Simulation summary

formula	functional	remark	E(step foot) − E(terrace) [eV]
Cu/Cu(100), single adatom at a close-packed step with alternating Cu and Mn edge atoms	PBEsol	the added element's arrangement is assumed	-0.481